Computed values

| Compound | Space group | Case | Functional | Density of electronic states g(E) within roughly 0.4 eV on either side of the Fermi level [states/eV per atom] |
|---|---|---|---|---|
| SnGe | P6_3mc, no. 186 | Ga_Sn, 1 out of 18 | DFT (r2SCAN) | 0.102 |